Calculated properties

Task: estimate the MACE-MPA-0 (machine-learned potential) result for the (10-10) surface plane of Y3Pd2Sn3 [P-62m] (6.5 Å thick film).
Answer: E_surf 1.21 J m⁻²